DFT results

[r²SCAN+D3(BJ)-ATM] orthorhombic TiLu₂O₅ (Cmcm, #63), (001) surface, 5.1 Å thick film: calculated smallest direct gap = 3.460 eV
[HISS+SOC] rhombohedral AuK₅P₂ (R3̄m, #166), (112̄0) surface, 11.1 Å thick film: calculated smallest direct gap = 0.759 eV
[HISS] titanium dioxide-II: calculated smallest direct gap = 5.061 eV [experiment: TiO2 (anatase, I41/amd): smallest direct gap 3.5 eV]
[vdW-DF-C09] tetragonal CdGeN₂ (cadmium germanium nitride) (I4̄2d, #122), (110) surface, 6.9 Å thick film: calculated smallest direct gap = 1.284 eV
[LDA] monoclinic AlNbO₄ (aluminum niobate) (P2/c, #13): calculated smallest direct gap = 3.454 eV
[HISS] Zr3Ti2S10 (C2/m): calculated smallest direct gap = 1.567 eV, hole mass (harmonic mean over directions) = 0.702 m_e
[GGA-PBEsol] trigonal RhLiSe₂ (P3̄m1, #164): calculated smallest direct gap = 0.532 eV
[HSE06+D3] monoclinic MgB₂F₈ (C2/m, #12), 2D sheet, 2L: calculated smallest direct gap = 10.41 eV